Computed values

Calculations on ZrSi4C5 (R3m, #160) with PBEsol yield a V/N of 11 Å³/atom.